DFT-r2SCAN predicts that BiRuTcO₆ (space group P312, No. 149) has an energy of formation of -1.36 eV/atom. r2SCAN+rVV10 predicts that Ga₂SiS₅ (space group I222, No. 23) has an energy of formation of -0.78 eV/atom. DFT-r2SCAN gives Zr₂GeO₆ (space group P2₁/c, No. 14) an energy of formation of -3.08 eV/atom. DFT-r2SCAN gives GeS₂ (space group P3₁21, No. 152) an energy of formation of -0.30 eV/atom. When GeS2 (phase not stated) is measured, the formation enthalpy is -125.4 kJ/mol (298 K). DFT-r2SCAN gives Tl₂CaO₂ (space group P3̄m1, No. 164) (NSP calculation) an energy of formation of -1.71 eV/atom. DFT-r2SCAN predicts that Hf₂GeN₄ (space group Fd3̄m, No. 227) has an energy of formation of -1.18 eV/atom. DFT-r2SCAN predicts that GaHfN (space group Cccm) (no spin) has an energy of formation of -1.22 eV/atom. DFT-r2SCAN predicts that Al₃O₅ (space group P1̄, No. 2) has an energy of formation of -3.04 eV/atom.